Calculated properties

HSE06 gives a neutral La-on-Y antisite in LaYInGa [P4mm] (32-atom cell) a density of states within about 0.4 eV of the Fermi level of 0.444 states/eV per atom.

HSE12 gives a neutral vacant Ba site (site 3 of 3) in ordered BaSe0.25Te0.75 [Pmmm] (32-atom cell) a calculated widest gap near the Fermi level of 2.218 eV and a largest spin moment on one atom of 0.367 μB.

r²SCAN+SOC gives YSc2Pd4Zn [R-3m] a density of states within about 0.4 eV of the Fermi level of 0.591 states/eV per atom.

PBEsol+D3 predicts that ZnHg2Te3 [Cmc21] (remark: doubtful: the gap is so narrow that the bands may be inverted) has an electron effective mass of 0.02 electron masses.

PBEsol predicts that V2FePt6 [P-62m] (remark: not the ground state) has a density of states within about 0.2 eV of the Fermi level of 0.775 states/eV per atom, a spin polarisation near the Fermi level of -2.42 %, a shear modulus (Hill average) of 96.04 GPa, a Young's modulus (Hill average) of 256.8 GPa, an elastic constant C11 of 417.5 GPa and an elastic constant C12 of 204.3 GPa.

HSE12 predicts that Ce2N2Se [P-3m1] has a calculated smallest direct gap of 2.301 eV.

r2SCAN gives Bi substituting for Te in CdZn2STe2 [C222] (12.5% Bi) a calculated gap between filled and empty levels of 0.000 eV.

PET-OMat-S (machine-learned potential) predicts that Cu4Al3 [R3m] has a lowest optical phonon at the zone centre (negative if imaginary) of 60.12 cm⁻¹.

HSE06 gives Cu3Au-type VIr3 a density of states within about 0.2 eV of the Fermi level of 0.324 states/eV per atom and a mean Fermi velocity of 6.983 10⁵ m/s.

HSE06 predicts that VSnS4(110) [Imma] (9.8 Å film) (remark: doubtful) has a spin polarisation near the Fermi level of 3.99 %.

MS-PBEl predicts that a (010)-oriented film of SrLa5Ag6 (about 8 Å thick ({110} on the underlying cubic axes), with Mg for the outermost Ag) has a work function of 3.4 eV.

rVV10 gives the (001) surface of Np2Se5 [P42/nmc] (10.3 Å film) (remark: doubtful: the k-mesh, or the interpolation on it, may be too coarse) a largest spin moment on one atom of 3.302 μB.